Computed values

Crystal & Symmetry & Functional & Result \\
\hline
Ca4Ru2O9 & P21/c & r²SCAN & mean electron effective mass 5.70 electron masses \\
Bi2 Ca1 Pd2 & P2$_1$/m, monoclinic & r²SCAN & plasma frequency 3.91 eV; rms Fermi velocity 5.51 ×10⁵ m/s; resistivity times mean free path 18.9 ×10⁻¹⁶ Ω m²; lowest plasma frequency 2.63 eV; highest plasma frequency 4.56 eV; resistivity times mean free path along best axis 13.5 ×10⁻¹⁶ Ω m² \\
Ba2PtSn & P21/m & r²SCAN & electrons per atom (filled shells, Sn 5p) 3.8; band centre from the Fermi level (filled shells, Sn 5p) -1.91 eV \\
Sc2Pd9Pt & P4/mmm & r²SCAN & volume 15.4 Å³ per atom \\
Ba8 Ni1 Sr6 & R$\bar{3}$, rhombohedral & r²SCAN & elastic constant (C11) 23.1 GPa; elastic constant (C12) 5.9 GPa; elastic constant (C13) 3.5 GPa; elastic constant (C33) 22.0 GPa; elastic constant (C44) 3.9 GPa; elastic constant (C14) -2.2 GPa \\
In9 La3 Pd2 & Immm, orthorhombic & r²SCAN & unscreened plasma energy of free electrons 3.13 eV; least unscreened plasma energy over polarisations 2.30 eV; lowest plasmon 11.75 eV; plasmonic quality −ε1/ε2 at 633 nm 0.22; sunlight absorbed by an opaque piece 41 %; daylight through a 10 nm film 23 % \\
La4AgAu3 & Pmm2 & r²SCAN & resistivity times mean free path along worst axis 21.9 ×10⁻¹⁶ Ω m² \\
Hf2TiN3 & I4/mmm & r²SCAN & shear modulus 168 GPa; Young's modulus 418 GPa; Poisson ratio 0.25; density 11.2 g/cm³; hydrostatic bulk modulus 275 GPa; universal anisotropy index 0.33 \\
Ca1 F8 K2 Np1 & I$\bar{4}$m2, tetragonal & HSE & calculated least direct gap 4.16 eV \\
YScRhPt & P4mm & r²SCAN & wavelength (dip in reflectance) 410 nm; reflectance (dip in reflectance) 29 % \\
Bi1 Cu1 O6 Sr2 & C2/m, monoclinic & r2SCAN shifted to the HSE06 gap & refractive index at 589 nm (at 7° from a) 2.16; refractive index at 589 nm (along b) 2.72; refractive index at 589 nm (nearly perpendicular to the ab plane) 2.74 \\
Cr2 F2 O1 Se2 Sr2 & I4/mmm, tetragonal & r²SCAN & mean Bader charge (Sr) 1.63 e; mean Bader charge (Cr) 1.25 e; mean Bader charge (O) -1.39 e; mean Bader charge (Se) -1.32 e; mean Bader charge (F) -0.87 e \\
Al1 Rh3 Sc2 & P4/mmm, tetragonal & r²SCAN & states at the Fermi level 0.26 per eV per atom \\
C$_{11}$H$_{16}$BNO$_4$ & P2$_1$, monoclinic & r2SCAN+rVV10 & field gradient Vzz (B) 3.09 ×10²¹ V/m²; field gradient's asymmetry (B) 0.40; quadrupole coupling size (B) 3.03 MHz; highest NQR line (B) 1.55 MHz; field gradient Vzz (N) -3.07 ×10²¹ V/m²; field gradient's asymmetry (N) 0.96 \\
Ca2 La2 Mg3 & Cmmm, orthorhombic & r²SCAN & mean Bader basin volume (Ca) 29.8 Å³; mean Bader basin volume (La) 32.9 Å³; mean Bader basin volume (Mg) 37.8 Å³ \\
Ni2CoGe & P4/mmm & r²SCAN & electrons per atom (filled shells, Ni 3d) 8.9; band centre from the Fermi level (filled shells, Ni 3d) -2.16 eV; electrons per atom (filled shells, Co 3d) 7.8; band centre from the Fermi level (filled shells, Co 3d) -2.57 eV; electrons per atom (filled shells, Ge 4s) 1.5; band centre from the Fermi level (filled shells, Ge 4s) -9.88 eV \\
C$_{20}$H$_{16}$Cl$_2$N$_2$O$_4$Zn$_2$ & P$\bar{1}$, triclinic & r2SCAN+rVV10 & electron mass within layers 3.9 m_e; electron density of states mass 7.5 m_e; effective density of conduction states at 300 K 5.1e+20 per cm³; distance to the next conduction band 0.49 eV; hole mass 16 m_e; hole mass within layers 17 m_e \\
Cr1 O6 Pt1 Sb1 & P4$_2$nm, tetragonal & HSE & sizes of the largest moments within atomic spheres (Cr) 2.44 μB \\
B3 Co7 Er2 & P6/mmm, hexagonal & r²SCAN & density 9.53 g/cm³ \\
Br2 I4 Pb3 & R$\bar{3}$m, rhombohedral & r2SCAN+rVV10 & formation energy -0.82 eV per atom \\
Au2 Ca1 S2 & I4$_1$/amd, tetragonal & r2SCAN shifted to the HSE06 gap & refractive index at 589 nm (across c) 3.12; refractive index at 589 nm (along c) 2.94 \\
Ge1 Rh1 Ru1 Ta1 & I$\bar{4}$m2, tetragonal & r²SCAN & shear modulus 66.7 GPa; Young's modulus 184 GPa; Poisson ratio 0.38; density 12.9 g/cm³; hydrostatic bulk modulus 253 GPa; universal anisotropy index 3.2 \\
Ag2AlS3 & Imm2 & r²SCAN & electrons per atom (filled shells, Ag 4d) 9.7; band centre from the Fermi level (filled shells, Ag 4d) -3.36 eV; electrons per atom (filled shells, Al 3p) 1.6; electrons per atom (filled shells, S 3p) 4.8; band centre from the Fermi level (filled shells, S 3p) -2.95 eV \\
O1 S2 Tm2 & P2$_1$/c, monoclinic & r²SCAN & bulk modulus 104 GPa \\